rhombohedral ThCeN2 [R-3m]; DFT-PBE; formation energy per atom -1.51 eV atom⁻¹
monoclinic TaSI2 [C2/m]; HSE06+D3; formation energy per atom -0.69 eV atom⁻¹
orthorhombic TiHfZn2N4 [Pmc2_1]; HSE06+D3; formation energy per atom -1.04 eV atom⁻¹
ThNi [Pnma]; DFT-PBE; formation energy per atom -0.44 eV atom⁻¹
hexagonal Ta2RbPSe2 [P6_3/mmc]; r²SCAN+rVV10; formation energy per atom -1.02 eV atom⁻¹
hexagonal ZnHgO2 [P6_3/mmc]; r²SCAN+rVV10; formation energy per atom -1.01 eV atom⁻¹
Lu2Te3 [Cmc21]; r²SCAN+rVV10; formation energy per atom -1.54 eV atom⁻¹
tetragonal NbTa [P4/mmm]; DFT-PBE; formation energy per atom 0.16 eV atom⁻¹
monoclinic AcCBr [C2/m]; optB86b-vdW; formation energy per atom -1.09 eV atom⁻¹
trigonal lead metatantalate [P-31m]; DFT-r2SCAN; formation energy per atom -2.74 eV atom⁻¹
monoclinic zinc metaborate [Pc]; DFT-r2SCAN; formation energy per atom -2.30 eV atom⁻¹
monoclinic SnBaI4 [C2/m]; r²SCAN+rVV10; formation energy per atom -1.25 eV atom⁻¹
orthorhombic TaO5As [Pnma]; DFT-r2SCAN; formation energy per atom -2.22 eV atom⁻¹
DyNiIn [P-62m]; DFT-r2SCAN; formation energy per atom -0.56 eV atom⁻¹
hexagonal GaMg2 [P-62c]; DFT-r2SCAN; formation energy per atom -0.15 eV atom⁻¹ [experiment: formation enthalpy -35.1 kJ/mol, or -0.12126 eV/atom (referred to solid Mg and solid Ga)]
cubic TlAuY [F-43m]; DFT-r2SCAN; formation energy per atom -0.61 eV atom⁻¹